r²SCAN+rVV10 gives the reaction O-H* + FeCp2 → O-Fe(C5H5)* + CpH (first ligand exchange) on α-cristobalite SiO2(101) with 4.9 single silanols per nm² (1.63 nm² cell) (remark: not checked against measurements) an energy of adsorption before reaction, with negative values for bound states of -0.74 eV, a reaction energy from separated reactants to separated products of 1.26 eV and a reaction energy at the most stable site found, from separated reactants to separated products of 1.11 eV.